rev-vdW-DF2 gives CH2CN adsorbed on W(110) a shortest bond from adsorbate C to surface W of 2.15 Å, a shortest bond from adsorbate N to surface W of 2.02 Å, a C-H bond length within the adsorbate of 1.09 Å, a C-C bond length within the adsorbate of 1.44 Å and a C-N bond length within the adsorbate of 1.37 Å.